DFT results

When trigonal Sc2Ti3N4 [P-3m1] (same cell size and shape as Sc2Zr3N4) is calculated with LDA (remark: doubtful), the N(E) within ~0.2 eV of EF is 0.531 states/eV per atom.

When orthorhombic NiAg5 [Cmmm] (same cell size and shape as PdAg5) is calculated with PBEsol, the N(E) within ~0.2 eV of EF is 0.391 states/eV per atom.